Calculated properties

Formula, Space group, Theory, Magnitude of e²qQ/h at the Ga site [MHz], Highest zero-field quadrupole resonance frequency of the Ga nuclei [MHz], Main component V_zz of the EFG tensor at S [×10²¹ V/m²], η_Q(S), Magnitude of e²qQ/h at the S site [MHz], Highest zero-field quadrupole resonance frequency of the S nuclei [MHz]
MnGa₂S₄, I4̄2m, r²SCAN, 1.94, 0.973, -10.8, 0.61, 18.2, 9.65